First-principles data

Ta2Al intermetallic [No. 140], (101) surface, 9.9 Å thick film
functional: HSE06
remark: doubtful: it includes the strain energy of another functional's geometry
surface formation energy: 2.58 J/m²

silver chromium gallium fluoride (Ag2CrGaF8) [No. 65], (010) surface, 7.6 Å thick film
functional: HSE06
surface formation energy: 0.06 J/m²

HfMoN2 [Pnma], (010) surface, 7.5 Å film
functional: HSE06
remark: doubtful: it includes the strain energy of another functional's geometry
surface formation energy: 2.46 J/m²

lanthanum nickel indium germanide (La3NiIn3Ge2) [No. 189], (10-10) surface, 12.9 Å thick film
functional: r2SCAN
surface formation energy: 0.85 J/m²

cadmium mercury zinc telluride (CdHg2Zn2Te5) [No. 160], (010) surface, 4.5 Å thick film
functional: HSE06
surface formation energy: 0.14 J/m²

RhSn4 intermetallic [No. 142], (001) surface, 5.8 Å thick film
functional: r2SCAN
surface formation energy: 0.55 J/m²

Co3Ni intermetallic [No. 139], (100) surface, 7.0 Å thick film
functional: BLYP
remark: doubtful: it includes the strain energy of another functional's geometry
surface formation energy: 2.05 J/m²

potassium calcium bromide (K2CaBr4) [No. 12], (100) surface, 12.2 Å thick film
functional: GAM
remark: doubtful: it includes the strain energy of another functional's geometry
surface formation energy: 0.15 J/m²

Zn5SeTe4 [I-4m2], (100) surface, 4.2 Å film
functional: vdW-DF2
remark: doubtful: it includes the strain energy of another functional's geometry
surface formation energy: 0.22 J/m²

MoCo5 intermetallic [No. 189], (10-10) surface, 7.5 Å thick film
functional: MACE-MPA-0 (machine-learned potential)
surface formation energy: 2.85 J/m²

Mn2Fe5Al intermetallic [No. 139], (100) surface, 3.9 Å thick film
functional: HISS
remark: doubtful: it includes the strain energy of another functional's geometry
surface formation energy: 1.05 J/m²

tantalum iridium aluminum antimonide (Ta2Ir2AlSb) [No. 122], (110) surface, 4.3 Å thick film
functional: PET-MAD-S 1.6 (machine-learned potential)
surface formation energy: 2.13 J/m²